Formula; Symmetry; Case; Functional; Remark; Result
PtPdSi₂; Pmc2₁; -1% biaxial strain in the (001) plane; GGA-PBE; doubtful: the k-mesh, or the interpolation on it, may be too coarse; density of states N(E) averaged over approximately EF ± 0.2 eV 0.253 states/eV per atom
RuNi; P4/mmm; on the lattice of RuIr; GGA-PBE; -; "density of states N(E) averaged over approximately EF ± 0.2 eV 1.696 states/eV per atom; mean Fermi velocity ⟨vF⟩ 3.160 10⁵ m/s; maximum spin magnetic moment on a single atom 0.000 Bohr magnetons"
CSi₅; I4̄m2; +1.5% shear strain between [100] and [001]; GGA-PBEsol; -; "density of states N(E) averaged over approximately EF ± 0.2 eV 0.066 states/eV per atom; ΔE vs. the undeformed cell 0.984 meV atom⁻¹; shear stress 1.290 GPa"
TaPdGe; P4/nmm; on the lattice of VPdGe; vdW-DF-cx; -; density of states N(E) averaged over approximately EF ± 0.2 eV 0.564 states/eV per atom
CsCl-type LiAg; Pm-3m; -; GGA-PBEsol; -; "density of states N(E) averaged over approximately EF ± 0.2 eV 0.297 states/eV per atom; mean Fermi velocity ⟨vF⟩ 10.12 10⁵ m/s"
B2 NiGa; Pm-3m; -3% biaxial strain in the (110) plane; vdW-DF2; -; "density of states N(E) averaged over approximately EF ± 0.2 eV 0.512 states/eV per atom; mean Fermi velocity ⟨vF⟩ 6.194 10⁵ m/s; ΔE vs. the undeformed cell 10.71 meV atom⁻¹; mean in-plane stress σ∥ (positive = tensile) -4.476 GPa"
Sn₂S₂SeTe; P3m1; -; PBE+D3; -; "density of states N(E) averaged over approximately EF ± 0.2 eV 0.241 states/eV per atom; GH 13.91 GPa; modulus of elasticity (Hill average) 36.01 GPa; C11 79.31 GPa; C12 37.20 GPa; C13 14.72 GPa"
Hf₂S; P6₃/mmc; -; AM05; -; density of states N(E) averaged over approximately EF ± 0.2 eV 0.413 states/eV per atom
FeCoNiPb; F-43m; -; WC; -; "density of states N(E) averaged over approximately EF ± 0.2 eV 1.273 states/eV per atom; mean Fermi velocity ⟨vF⟩ 2.030 10⁵ m/s; DOS spin polarization near EF -66.39 %; maximum spin magnetic moment on a single atom 3.018 Bohr magnetons"
AuInSTe; R3m; at 1.5 GPa; GGA-PBE; doubtful: the average over energy may be far from the value at the Fermi level itself, and can even change the other way; density of states N(E) averaged over approximately EF ± 0.2 eV 0.082 states/eV per atom
MnCo₃PbGa₃; R3; +2% biaxial strain in the (0001) plane, other dimensions held; PW91; doubtful; "density of states N(E) averaged over approximately EF ± 0.2 eV 0.460 states/eV per atom; DOS spin polarization near EF -16.98 %"
Ga₂NP; P3̄m1; at 4.5 GPa; GGA-PBEsol; -; density of states N(E) averaged over approximately EF ± 0.2 eV 0.263 states/eV per atom
ZrWN; P3m1; on the lattice of ZrWC; DFT-LDA; -; "density of states N(E) averaged over approximately EF ± 0.2 eV 0.405 states/eV per atom; mean Fermi velocity ⟨vF⟩ 5.595 10⁵ m/s"
PbSi₃C₂Ge₂; P3m1; -; GFN1-xTB (tight binding); -; "density of states N(E) averaged over approximately EF ± 0.2 eV 0.211 states/eV per atom; GH 23.85 GPa; modulus of elasticity (Hill average) 65.71 GPa; C11 184.5 GPa; C12 109.1 GPa; C13 28.84 GPa"
CuSnP₂; I4̄2d; -; r²SCAN; -; density of states N(E) averaged over approximately EF ± 0.2 eV 0.515 states/eV per atom
HfTa3C2N2; P3m1; -; GGA-PBEsol; -; density of states N(E) averaged over approximately EF ± 0.2 eV 0.449 states/eV per atom
Ti₂ZrTa₂Si₅; R3m; -; r²SCAN+D3(BJ)-ATM; -; density of states N(E) averaged over approximately EF ± 0.2 eV 0.518 states/eV per atom
MoReS₄; -; two-dimensional (2D) nanosheet; GGA-PBE; -; density of states N(E) averaged over approximately EF ± 0.2 eV 0.554 states/eV per atom
Mn₆Ga₂CN; P4/mmm; -; GGA-PBE; -; "density of states N(E) averaged over approximately EF ± 0.2 eV 0.751 states/eV per atom; DOS spin polarization near EF -36.03 %; GH 125.4 GPa; modulus of elasticity (Hill average) 316.2 GPa; C11 445.0 GPa; C12 108.8 GPa"
MnFePdNi₅; P4/mmm; -; GGA-PBEsol; -; "density of states N(E) averaged over approximately EF ± 0.2 eV 0.703 states/eV per atom; DOS spin polarization near EF -38.85 %; maximum spin magnetic moment on a single atom 3.450 Bohr magnetons"
ordered TiSi₀.₅Ge₀.₅; C2/m; +2.4% biaxial strain in the (001) plane; RPBE; -; "density of states N(E) averaged over approximately EF ± 0.2 eV 0.592 states/eV per atom; mean in-plane stress σ∥ (positive = tensile) 2.921 GPa"
Fe₄Co₃Ni; P4/mmm; -; DFT-LDA; -; "density of states N(E) averaged over approximately EF ± 0.2 eV 1.065 states/eV per atom; DOS spin polarization near EF -72.57 %; maximum spin magnetic moment on a single atom 2.659 Bohr magnetons"
A15 Nb₃Sn; Pm3̄n; -; DFT-LDA; doubtful: the average over energy may be far from the value at the Fermi level itself, and can even change the other way; density of states N(E) averaged over approximately EF ± 0.2 eV 1.491 states/eV per atom
TiWC; P3m1; -; revPBE; -; "density of states N(E) averaged over approximately EF ± 0.2 eV 0.317 states/eV per atom; mean Fermi velocity ⟨vF⟩ 2.249 10⁵ m/s"
VMn₂Tl; Fm3̄m; -; GGA-PBE; doubtful; "density of states N(E) averaged over approximately EF ± 0.2 eV 0.676 states/eV per atom; mean Fermi velocity ⟨vF⟩ 2.921 10⁵ m/s; DOS spin polarization near EF 3.00 %; maximum spin magnetic moment on a single atom 2.870 Bohr magnetons"
Pd₃Sn; P6̄m2; -; GGA-PBE; doubtful; density of states N(E) averaged over approximately EF ± 0.2 eV 0.685 states/eV per atom
TaPtS₄; P2/m; -; LDA (VWN); -; density of states N(E) averaged over approximately EF ± 0.2 eV 0.551 states/eV per atom
WVS₄; -; two-dimensional (2D) nanosheet; r²SCAN; -; density of states N(E) averaged over approximately EF ± 0.2 eV 0.432 states/eV per atom
VGe₂As; R3m; -; DFT-LDA; -; "density of states N(E) averaged over approximately EF ± 0.2 eV 0.656 states/eV per atom; mean Fermi velocity ⟨vF⟩ 2.755 10⁵ m/s"
HfTi₂TaSi₄; Pmmm; at 16 GPa; SCAN; -; density of states N(E) averaged over approximately EF ± 0.2 eV 0.428 states/eV per atom
α-SnO; P4/nmm; -; r²SCAN+rVV10; -; density of states N(E) averaged over approximately EF ± 0.2 eV 0.028 states/eV per atom
TaRe₂Mo₂P₅; Amm2; at 2.5 GPa; DFT-LDA; -; density of states N(E) averaged over approximately EF ± 0.2 eV 0.521 states/eV per atom